Simulation summary

Cr3Fe2CuS8 (space group R-3m)
functional: DFT-r2SCAN
net magnetic moment: 0.00 μB per atom

Li2CrN2 (space group P42/nmc)
functional: DFT-r2SCAN
density: 3.31 g/cm³
energy above competing phases: 199 meV/atom
cohesive energy: 3.85 eV/atom
states at Fermi level: 0.16 per eV per atom

CrMnY2O7 (space group Imma)
functional: DFT-HSE06
calculated band gap: 2.29 eV

NiBaN (space group Cmcm)
functional: r2SCAN+rVV10
largest atomic moment: 0.47 μB
magnetisation: 0.00 T
size of the spin polarisation at Fermi level: 0.0 %
lead of parallel spins over the best other order: -26 meV per magnetic atom

Bi2TbLi3 (space group P-3m1)
functional: DFT-HSE06
remark: 4f levels left out
calculated band gap: 0.09 eV

LiKSi2 (space group C2/c)
functional: DFT-HSE06
calculated band gap: 1.24 eV

BaLiAs (space group P-6m2)
functional: HSEsol
calculated least direct gap: 1.13 eV
density: 4.62 g/cm³
energy above competing phases: 44 meV/atom

SrYPt4Si4 (space group P4mm)
functional: DFT-r2SCAN
volume: 17.7 Å³ per atom